Simulation summary

alpha-quartz SiO2 in P3_221, #154, complex formed by Ge at the Si position and Mg at the Si position (Ge(Si)–Mg(Si)), lowest-energy configuration for each charge state by DFT (r2SCAN) (remark: the supercell may bias an open shell's anisotropy; not checked against measurements) -> lowest principal value of the elastic dipole (positive if it expands the crystal) (charge -1, Fermi level at the valence band top) 1.4 eV, middle principal value of the elastic dipole (positive if it expands the crystal) (charge -1, Fermi level at the valence band top) 2.5 eV, highest principal value of the elastic dipole (positive if it expands the crystal) (charge -1, Fermi level at the valence band top) 8.2 eV
wurtzite GaN in P63mc, B on Ga's site next to Ca on Ga's site, in its lowest form at each charge by hybrid DFT (HSE06) (remark: not checked against measurements) -> lowest principal value of the elastic dipole (positive if it expands the crystal) (charge 0) 1.4 eV, middle principal value of the elastic dipole (positive if it expands the crystal) (charge 0) 1.8 eV, highest principal value of the elastic dipole (positive if it expands the crystal) (charge 0) 15.7 eV